Si(100)-(2×1) with the dangling bond of each dimer atom saturated by H, band of the antisymmetric deformation of CH3 bonded to N (mixed with the antisymmetric deformation of CH3 bonded to C; 6 modes per cell) at the reacting site after the step Si-H* + Hf(NEtMe)4 → Si-Hf(NEtMe)3* + HNEtMe, 1.2 nm² cell by r²SCAN+rVV10 (remark: the product may have lower forms) → ω_harm (lowest mode of the band) 1428 1/cm, ν̃_harm of the band's highest-wavenumber component 1499 1/cm
amorphous SiO2 with 4.1 OH/nm², band of the bend of SiH bonded to Cl and two O (2 modes per cell) at the reacting site after the step O-SiHCl2* + H2O → O-SiHCl(OH)* + HCl (earlier: SiHCl3 binds at O-H and loses Cl as HCl), 1.5 nm² cell by r²SCAN+rVV10 (remark: such values missed their lab check in r2SCAN+rVV10; one small patch, and a learned potential made the glass; the product may have lower forms) → ω_harm (lowest mode of the band) 833 1/cm, ν̃_harm of the band's highest-wavenumber component 847 1/cm, harmonic vibrational frequency for an electric field normal to the surface 847 1/cm, band position (harmonic, electric vector parallel to the surface) 834 1/cm